Computed values

Crystal & Space group & Theory & Shear modulus of elasticity [GPa] & Tensile modulus [GPa] \\
\hline
VMo7Ge4Si12 & P4/mmm & r²SCAN & 176 & 409 \\
La2GaAl3 & R-3m & r²SCAN & 47 & 115 \\
Na3Ga3SiSe8 & P4/nbm & r²SCAN & 11 & 29 \\
Mo2O35V2W8 & #1 & r2SCAN+rVV10 & 31 & 76 \\
Co7Si18 & #166 & r²SCAN & 66 & 175 \\
Fe2Co2Al7 & C2/m & r²SCAN & 90 & 222 \\
BGe3Nb5 & #62 & r²SCAN & 79 & 206 \\
SnS2 & Fd-3m & r2SCAN+rVV10 & 31 & 77 \\
ordered MgHf0.5Zr0.5N2 & #166 & r²SCAN & 139 & 335 \\
As2La4NaTe3 & #166 & r²SCAN & 26 & 66 \\
Ag2In6Ni & #164 & GGA-PBEsol & 23 & 63 \\
AlCNSi & #31 & r²SCAN & 160 & 386 \\